Calculated properties

With HSE06 ΔSCF on r2SCAN+rVV10 geometries, we obtain for a surface O atom (bonded to H and Si, and to Y of the adsorbate; donating an H bond to Cl; 0.1 Å above the adsorbate-free surface's top heavy atom) beside the adsorbed product of the step Y-O-H* + HfCl4 → Y-O-HfCl3* + HCl (earlier: YCp3 binds at O-H and loses Cp as CpH, then H2O replaces the grafted group's Cp with OH, releasing CpH (twice)) on α-cristobalite SiO2(101) with 4.9 single silanols per nm² (coverage 0.61 per nm²) (remark: its lab check passed, but had no case like this; one OH had gained or lost an atom beforehand, which the equation doesn't show; the product may have lower forms) an O 1s core-electron binding energy (CEBE) from the adsorbate-free substrate's vacuum level on a scale anchored to one measured line of 539.15 eV and an O 1s BE shift from the substrate signal of 1.20 eV.

With RPBE ΔSCF on r2SCAN+rVV10 geometries, we obtain for an O atom (in CO; bonded to C, and to 2 Mo of the surface) of the adsorbed product of the step CoCp(CO)2 → Co(C5H5)(CO)* + CO* on clean Mo(110) surface (at a coverage of 0.89/nm²) (remark: its lab check passed, but had no case like this; the product may have lower forms) an O 1s binding energy (referenced to the Fermi level, calibrated to one measured line) of 531.68 eV.

Calculations on an O atom (bonded to C, and to Si of the surface) of intact adsorbed CO2 on clean (100) surface of silicon with p(2×2) ordering of buckled dimers (at a coverage of 0.85/nm²) with r2SCAN ΔSCF on r2SCAN+rVV10 geometries yield an O 1s core-electron binding energy (CEBE) from the adsorbate-free substrate's vacuum level on a scale anchored to one measured line of 536.51 eV.

Calculations on a surface O atom (bonded to H and Ga, and to Ga of the adsorbate; 0.3 Å below the adsorbate-free surface's top heavy atom) beside the adsorbed product of the step O-H* + O-GaMe2* → (O)2GaMe* + CH4 (earlier: GaMe3 binds at O-H and loses Me as CH4) on amorphous InGaZnO4 with 6.9 OH per nm² (coverage 0.86 per nm²) with HSE06 ΔSCF on r2SCAN+rVV10 geometries (remark: its lab check passed, but had no case like this; one small patch, and a learned potential made the glass; the surface is metastable, as it has a lower form; the product may have lower forms) yield an O 1s core-electron binding energy (CEBE) from the adsorbate-free substrate's vacuum level on a scale anchored to one measured line of 537.74 eV and an O 1s BE shift from the substrate signal of 3.20 eV.